Sr2BeUS5 (Cmc21) | r2SCAN shifted to the HSE06 gap | refractive-index anisotropy at 589 nm 0.953
Zr6Ru5Ir (Immm), 193Ir Mössbauer spectrum | r2SCAN | quadrupolar splitting for Ir 0.26 mm/s | electric field gradient Vzz at Ir 1.66 ×10²¹ V/m² | iridium electric field gradient (EFG) asymmetry parameter 0.20